DFT results

Ga7As3Bi4 (space group R3m) | PET-OMAD-S (machine-learned potential) | B0 47 GPa
kesterite Cu2ZnSiS4 (space group I-4) | PET-MAD-S 1.6 (machine-learned potential) | B0 80 GPa
CsClF6 (space group R-3m, #166) | SevenNet-0 (machine-learned potential) | B0 14 GPa
intermetallic LaMnTiPb2 (space group I-4m2, #119) | MACE-MPA-0 (machine-learned potential) (remark: not the ground state) | B0 60 GPa